DFT results

MgRh2B (magnesium rhodium boride) (Pmma, orthorhombic) / r2SCAN / field gradient Vzz (Mg) -0.50 ×10²¹ V/m² / field gradient's asymmetry (Mg) 0.78 / quadrupole coupling size (Mg) 2.43 MHz / highest NQR line (Mg) 0.666 MHz / field gradient Vzz (B) 0.46 ×10²¹ V/m² / field gradient's asymmetry (B) 0.02
Na3NpCl6 (sodium neptunium chloride) (R-3, rhombohedral) / r2SCAN+U / formation energy -2.2 eV per atom
CaPbMn2F8 (calcium lead manganese fluoride) (Cmmm, orthorhombic) / r2SCAN+U shifted to the HSE06 gap / refractive index at 589 nm (along a) 1.57 / refractive index at 589 nm (along b) 1.57 / refractive index at 589 nm (along c) 1.59
Sr3In2Ge3O12 (Ia-3d, cubic) / r2SCAN shifted to the HSE06 gap / onset of direct absorption at 10 per μm 5.39 eV / direct absorption at 589 nm 0.00 per μm / efficiency of an ideal solar cell 0.5 μm thick by direct absorption 0.0 %
Ba2PrRuO6 (barium praseodymium ruthenium oxide) (Fm-3m, cubic) / r2SCAN (remark: 4f levels left out) / energy above hull 0.0 meV/atom / density 6.50 g/cm³ / net moment without 4f moments 0.00 μB per formula unit
Sc-Zr compound ScZr3 (Pmmn, orthorhombic) / r2SCAN / width of hyperbolic range 0.00 eV / mean interband ε2 from 800 to 2500 nm 43
Ba2BiFeSe5 (barium bismuth iron selenide) (Pnma, orthorhombic) / r2SCAN / mean spins with what they induce (Fe) 4.92 μB
RbKPuCl6 (rubidium potassium plutonium chloride) (Cc, monoclinic) / r2SCAN+U / site moments (Pu) 3.86 μB